DFT results

HISS run on Cl dopant at the O site of amorphous Ga-Zn-O with cation ratio Ga:Zn = 1:2, original O-site coordination: 1 Ga + 3 Zn at 1.92, 1.96, 1.99 and 2.09 Å, respectively (remark: a learned potential made the glass; not checked against measurements; one site in one model; includes a lasting rearrangement of the glass) finished: (+1/-1) thermodynamic transition level below the conduction band edge = -0.36 eV